{"formula": "BaNiO3", "sg": "P63mc", "case": "Re substituting for Ni, 1 in 6", "xc": "HSE06 hybrid DFT", "total magnetic moment per cell [μ_B]": 3, "maximum atom-resolved spin moment [μ_B]": 1.534}
{"formula": "Sc₂Zn₂O₅", "sg": "P3̄m1, trigonal", "case": "neutral zinc-site vacancy, 36-atom host supercell", "xc": "DFT (PBEsol)", "total magnetic moment per cell [μ_B]": 2, "maximum atom-resolved spin moment [μ_B]": 0.212}
{"formula": "Rb3NaW2O8", "sg": "P-3m1", "case": "P substituting for O (2-fold site), 1 in 16", "xc": "DFT (PBEsol)", "total magnetic moment per cell [μ_B]": 1, "maximum atom-resolved spin moment [μ_B]": 0.409}
{"formula": "Pb₂AlNbO₆", "sg": "Fm3̄m, cubic", "case": "bismuth dopant on a lead site, 1 of 8 replaced", "xc": "r2SCAN+rVV10", "total magnetic moment per cell [μ_B]": 1, "maximum atom-resolved spin moment [μ_B]": 0.423}
{"formula": "La₂NiGaO₆", "sg": "C2/m, monoclinic", "case": "neutral oxygen-site vacancy (site 1 of 2), 40-atom host supercell", "xc": "HSE06 hybrid DFT", "remark": "doubtful", "total magnetic moment per cell [μ_B]": 4}
{"formula": "NaTl₃Cu₄Te₂O₁₂", "sg": "C2/m, monoclinic", "case": "zinc dopant on a thallium site (site 2 of 2), 1 of 6 replaced", "xc": "r2SCAN meta-GGA", "remark": "not the ground state", "total magnetic moment per cell [μ_B]": 7, "maximum atom-resolved spin moment [μ_B]": 0.631}
{"formula": "silicon dioxide (SiO₂)", "sg": "C2/c, monoclinic", "case": "niobium dopant on a silicon site (site 1 of 2), 1 of 18 replaced", "xc": "r2SCAN meta-GGA", "total magnetic moment per cell [μ_B]": 1, "maximum atom-resolved spin moment [μ_B]": 0.470}
{"formula": "LiFeO₃", "sg": "P1, triclinic", "case": "neutral lithium-site vacancy (site 2 of 2), 30-atom host supercell", "xc": "r2SCAN+rVV10", "remark": "not the ground state", "total magnetic moment per cell [μ_B]": 17, "maximum atom-resolved spin moment [μ_B]": 2.340}
{"formula": "alpha-PbO2-type SnO2", "sg": "Pbcn", "case": "Mn substituting for Sn, 12.5% Mn", "xc": "r2SCAN meta-GGA", "total magnetic moment per cell [μ_B]": 3, "maximum atom-resolved spin moment [μ_B]": 2.673}
{"formula": "ThNAt", "sg": "P4/nmm, tetragonal", "case": "neutral hydrogen in an interstitial position, 24-atom host supercell", "xc": "rVV10", "total magnetic moment per cell [μ_B]": 1}
{"formula": "ordered Ga₀.₄Al₀.₆N", "sg": "Imm2, orthorhombic", "case": "cadmium dopant on a gallium site, 1 of 10 replaced", "xc": "r2SCAN meta-GGA", "total magnetic moment per cell [μ_B]": 1, "maximum atom-resolved spin moment [μ_B]": 0.276}
{"formula": "M-carbon (C)", "case": "neutral monovacancy (site 4 of 4), 32-atom host supercell", "xc": "AM05", "total magnetic moment per cell [μ_B]": 2.001, "maximum atom-resolved spin moment [μ_B]": 0.398}
{"formula": "orthorhombic silicon diselenide", "case": "iridium dopant on a silicon site, 1 of 12 replaced", "xc": "optPBE-vdW", "total magnetic moment per cell [μ_B]": 1, "maximum atom-resolved spin moment [μ_B]": 0.406}
{"formula": "Sr3Al2P4", "sg": "C2/c", "case": "Ti substituting for Al, 12.5% Ti", "xc": "HLE17", "total magnetic moment per cell [μ_B]": 1, "maximum atom-resolved spin moment [μ_B]": 0.945}
{"formula": "ordered Sc₀.₅In₀.₂₅Al₀.₂₅N", "sg": "P4/mmm, tetragonal", "case": "neutral indium-site vacancy, 32-atom host supercell", "xc": "r2SCAN meta-GGA", "remark": "doubtful: the moment doesn't fit the electron count, so bands are partly filled on this k-mesh", "total magnetic moment per cell [μ_B]": 0.647, "maximum atom-resolved spin moment [μ_B]": 0.100}
{"formula": "Ni₇Sn", "sg": "Fm3̄m, cubic", "case": "neutral nickel on the tin site, 32-atom host supercell", "xc": "HISS", "total magnetic moment per cell [μ_B]": 23.25, "maximum atom-resolved spin moment [μ_B]": 0.932}
{"formula": "orthorhombic MgSiN2", "sg": "Pna21", "case": "Ir substituting for Si, 1 in 8", "xc": "r2SCAN meta-GGA", "total magnetic moment per cell [μ_B]": 1, "maximum atom-resolved spin moment [μ_B]": 0.397}
{"formula": "lanthanum yttrium oxide (LaYO₃)", "sg": "P6̄m2, hexagonal", "case": "neutral lanthanum-site vacancy, 30-atom host supercell", "xc": "MS-PBEl", "total magnetic moment per cell [μ_B]": 3, "maximum atom-resolved spin moment [μ_B]": 0.229}
{"formula": "chalcopyrite silver aluminium telluride", "case": "iron dopant on an aluminum site, 10% Fe doping", "xc": "TM", "total magnetic moment per cell [μ_B]": 4.997, "maximum atom-resolved spin moment [μ_B]": 3.439}
{"formula": "ordered Mg₀.₅Cd₀.₅Se₀.₅Te₀.₅", "sg": "R3m, rhombohedral", "case": "bismuth dopant on a cadmium site, 1 of 16 replaced", "xc": "r2SCAN meta-GGA", "remark": "doubtful: the moment doesn't fit the electron count, so bands are partly filled on this k-mesh", "total magnetic moment per cell [μ_B]": 0.750, "maximum atom-resolved spin moment [μ_B]": 0.228}
{"formula": "ordered Cs₁.₅Na₀.₅MoO₄", "sg": "P3̄m1, trigonal", "case": "neutral cesium-site vacancy (6-fold site), 28-atom host supercell", "xc": "mTASK", "total magnetic moment per cell [μ_B]": 1.001, "maximum atom-resolved spin moment [μ_B]": 0.263}
{"formula": "Mg3BN3", "sg": "P4/mmm", "case": "Zn substituting for B, 1 in 8", "xc": "DFT (PBEsol)", "total magnetic moment per cell [μ_B]": 1, "maximum atom-resolved spin moment [μ_B]": 0.115}
{"formula": "GdNiSb", "sg": "F4̄3m, cubic", "case": "zirconium dopant on a gadolinium site, 1 of 8 replaced", "xc": "HSE06 hybrid DFT", "remark": "doubtful: the k-mesh, or the interpolation on it, may be too coarse", "total magnetic moment per cell [μ_B]": 50}
{"formula": "monoclinic tungstic oxide", "sg": "P2₁/c, monoclinic", "case": "scandium dopant on a tungsten site (site 1 of 2), 1 of 8 replaced", "xc": "DFT-LDA", "remark": "doubtful", "total magnetic moment per cell [μ_B]": 0.066, "maximum atom-resolved spin moment [μ_B]": 0.033}